{"formula": "BiIn4Te2", "sg": "#12", "xc": "r²SCAN+rVV10", "average volume of indium atoms by Bader partitioning [Å^3]": 28.1, "average volume of bismuth atoms by Bader partitioning [Å^3]": 37.7, "average volume of tellurium atoms by Bader partitioning [Å^3]": 39.3}
{"formula": "Ni5Sb2", "sg": "#12", "xc": "r2SCAN", "average volume of nickel atoms by Bader partitioning [Å^3]": 11.5, "average volume of antimony atoms by Bader partitioning [Å^3]": 17.8}
{"formula": "Rh3Th7", "sg": "#186", "xc": "r2SCAN", "average volume of thorium atoms by Bader partitioning [Å^3]": 27.8, "average volume of rhodium atoms by Bader partitioning [Å^3]": 26.0}
{"formula": "PtCa3Sr", "sg": "#8", "xc": "r2SCAN", "average volume of strontium atoms by Bader partitioning [Å^3]": 31.4, "average volume of calcium atoms by Bader partitioning [Å^3]": 29.9, "average volume of platinum atoms by Bader partitioning [Å^3]": 54.8}
{"formula": "Pd5Se2", "sg": "#15", "xc": "r2SCAN", "average volume of palladium atoms by Bader partitioning [Å^3]": 16.3, "average volume of selenium atoms by Bader partitioning [Å^3]": 16.7}
{"formula": "BiAgGeTe3", "sg": "#11", "xc": "r²SCAN+rVV10", "average volume of silver atoms by Bader partitioning [Å^3]": 20.3, "average volume of bismuth atoms by Bader partitioning [Å^3]": 27.4, "average volume of germanium atoms by Bader partitioning [Å^3]": 20.5, "average volume of tellurium atoms by Bader partitioning [Å^3]": 34.8}
{"formula": "ZnHf4", "sg": "#139", "xc": "r2SCAN", "average volume of hafnium atoms by Bader partitioning [Å^3]": 20.6, "average volume of zinc atoms by Bader partitioning [Å^3]": 20.1}
{"formula": "Sr2InIrO6", "sg": "P21/c", "xc": "r2SCAN", "average volume of strontium atoms by Bader partitioning [Å^3]": 15.9, "average volume of indium atoms by Bader partitioning [Å^3]": 11.1, "average volume of iridium atoms by Bader partitioning [Å^3]": 11.2, "average volume of oxygen atoms by Bader partitioning [Å^3]": 12.9}
{"formula": "YZn2In", "sg": "Pmma", "xc": "r2SCAN", "average volume of yttrium atoms by Bader partitioning [Å^3]": 17.7, "average volume of zinc atoms by Bader partitioning [Å^3]": 16.8, "average volume of indium atoms by Bader partitioning [Å^3]": 29.4}
{"formula": "AlLaCa", "sg": "#166", "xc": "r2SCAN", "average volume of calcium atoms by Bader partitioning [Å^3]": 18.7, "average volume of lanthanum atoms by Bader partitioning [Å^3]": 31.4, "average volume of aluminum atoms by Bader partitioning [Å^3]": 43.4}
{"formula": "InBiSe2", "sg": "#166", "xc": "r²SCAN+rVV10", "average volume of bismuth atoms by Bader partitioning [Å^3]": 24.9, "average volume of indium atoms by Bader partitioning [Å^3]": 25.6, "average volume of selenium atoms by Bader partitioning [Å^3]": 30.8}
{"formula": "GdRbP2S6", "sg": "#2", "xc": "r²SCAN+rVV10", "average volume of rubidium atoms by Bader partitioning [Å^3]": 26.0, "average volume of gadolinium atoms by Bader partitioning [Å^3]": 17.2, "average volume of phosphorus atoms by Bader partitioning [Å^3]": 10.8, "average volume of sulfur atoms by Bader partitioning [Å^3]": 29.5}
{"formula": "RuCoMgO6", "sg": "#163", "xc": "r²SCAN+U", "average volume of magnesium atoms by Bader partitioning [Å^3]": 4.8, "average volume of cobalt atoms by Bader partitioning [Å^3]": 6.8, "average volume of ruthenium atoms by Bader partitioning [Å^3]": 8.9, "average volume of oxygen atoms by Bader partitioning [Å^3]": 11.8}
{"formula": "Bi2PdRb2", "sg": "#63", "xc": "r²SCAN+rVV10", "average volume of rubidium atoms by Bader partitioning [Å^3]": 30.6, "average volume of palladium atoms by Bader partitioning [Å^3]": 25.0, "average volume of bismuth atoms by Bader partitioning [Å^3]": 47.6}
{"formula": "Bi2Se3", "sg": "C2/m", "xc": "r²SCAN+rVV10", "average volume of bismuth atoms by Bader partitioning [Å^3]": 24.6, "average volume of selenium atoms by Bader partitioning [Å^3]": 33.2}
{"formula": "Hg4MgSe5", "sg": "#156", "xc": "r²SCAN+rVV10", "average volume of magnesium atoms by Bader partitioning [Å^3]": 7.0, "average volume of mercury atoms by Bader partitioning [Å^3]": 27.1, "average volume of selenium atoms by Bader partitioning [Å^3]": 33.8}
{"formula": "Sc4GeTeSe2", "sg": "P2/m", "xc": "r2SCAN", "average volume of scandium atoms by Bader partitioning [Å^3]": 11.8, "average volume of germanium atoms by Bader partitioning [Å^3]": 31.4, "average volume of tellurium atoms by Bader partitioning [Å^3]": 35.4, "average volume of selenium atoms by Bader partitioning [Å^3]": 30.6}
{"formula": "NbTaCTe2", "sg": "#156", "xc": "r²SCAN+rVV10", "average volume of tantalum atoms by Bader partitioning [Å^3]": 12.9, "average volume of niobium atoms by Bader partitioning [Å^3]": 13.0, "average volume of carbon atoms by Bader partitioning [Å^3]": 12.6, "average volume of tellurium atoms by Bader partitioning [Å^3]": 30.2}
{"formula": "Be13Yb", "sg": "#226", "xc": "r2SCAN", "average volume of ytterbium atoms by Bader partitioning [Å^3]": 14.7, "average volume of beryllium atoms by Bader partitioning [Å^3]": 9.0}
{"formula": "WMoTe2S2", "sg": "P-6m2", "xc": "r²SCAN+rVV10", "average volume of tungsten atoms by Bader partitioning [Å^3]": 13.7, "average volume of molybdenum atoms by Bader partitioning [Å^3]": 15.2, "average volume of tellurium atoms by Bader partitioning [Å^3]": 27.7, "average volume of sulfur atoms by Bader partitioning [Å^3]": 22.4}
{"formula": "PtSrP", "sg": "#198", "xc": "r2SCAN", "average volume of strontium atoms by Bader partitioning [Å^3]": 18.7, "average volume of platinum atoms by Bader partitioning [Å^3]": 26.6, "average volume of phosphorus atoms by Bader partitioning [Å^3]": 20.1}
{"formula": "Mg2Pt5ZnB2", "sg": "P4/mbm", "xc": "r2SCAN", "average volume of magnesium atoms by Bader partitioning [Å^3]": 5.3, "average volume of platinum atoms by Bader partitioning [Å^3]": 20.0, "average volume of zinc atoms by Bader partitioning [Å^3]": 10.6, "average volume of boron atoms by Bader partitioning [Å^3]": 7.1}
{"formula": "calcite-type CoCO3", "xc": "r²SCAN+U", "average volume of cobalt atoms by Bader partitioning [Å^3]": 9.2, "average volume of carbon atoms by Bader partitioning [Å^3]": 2.8, "average volume of oxygen atoms by Bader partitioning [Å^3]": 11.6}
{"formula": "FeSi", "sg": "#12", "xc": "r2SCAN", "average volume of iron atoms by Bader partitioning [Å^3]": 10.9, "average volume of silicon atoms by Bader partitioning [Å^3]": 11.2}
{"formula": "IrRhNi2", "sg": "#119", "xc": "r2SCAN", "average volume of nickel atoms by Bader partitioning [Å^3]": 9.9, "average volume of rhodium atoms by Bader partitioning [Å^3]": 13.6, "average volume of iridium atoms by Bader partitioning [Å^3]": 15.7}
{"formula": "Sr3CoTaO7", "sg": "Fmm2", "xc": "r²SCAN+U", "average volume of strontium atoms by Bader partitioning [Å^3]": 16.6, "average volume of cobalt atoms by Bader partitioning [Å^3]": 7.7, "average volume of tantalum atoms by Bader partitioning [Å^3]": 8.7, "average volume of oxygen atoms by Bader partitioning [Å^3]": 13.8}
{"formula": "C22H30MgN4O12", "sg": "#2", "xc": "r²SCAN+rVV10", "average volume of nitrogen atoms by Bader partitioning [Å^3]": 12.8, "average volume of hydrogen atoms by Bader partitioning [Å^3]": 4.7, "average volume of magnesium atoms by Bader partitioning [Å^3]": 4.6, "average volume of carbon atoms by Bader partitioning [Å^3]": 8.8, "average volume of oxygen atoms by Bader partitioning [Å^3]": 17.2}
{"formula": "Ho3Co4Ge13", "sg": "Pm-3n", "xc": "r2SCAN", "average volume of holmium atoms by Bader partitioning [Å^3]": 15.1, "average volume of cobalt atoms by Bader partitioning [Å^3]": 12.8, "average volume of germanium atoms by Bader partitioning [Å^3]": 17.9}
{"formula": "MgRhSi3", "sg": "Imm2", "xc": "r2SCAN", "average volume of magnesium atoms by Bader partitioning [Å^3]": 6.4, "average volume of rhodium atoms by Bader partitioning [Å^3]": 23.4, "average volume of silicon atoms by Bader partitioning [Å^3]": 16.3}
{"formula": "CoCd2Br6", "sg": "#162", "xc": "r²SCAN+U+rVV10", "average volume of cadmium atoms by Bader partitioning [Å^3]": 16.8, "average volume of cobalt atoms by Bader partitioning [Å^3]": 11.7, "average volume of bromine atoms by Bader partitioning [Å^3]": 33.6}
{"formula": "TlBi3V2O10", "sg": "P1", "xc": "r2SCAN", "average volume of thallium atoms by Bader partitioning [Å^3]": 27.0, "average volume of bismuth atoms by Bader partitioning [Å^3]": 19.3, "average volume of vanadium atoms by Bader partitioning [Å^3]": 7.7, "average volume of oxygen atoms by Bader partitioning [Å^3]": 15.9}
{"formula": "Cd5Ac", "sg": "#191", "xc": "r2SCAN", "average volume of actinium atoms by Bader partitioning [Å^3]": 29.8, "average volume of cadmium atoms by Bader partitioning [Å^3]": 24.2}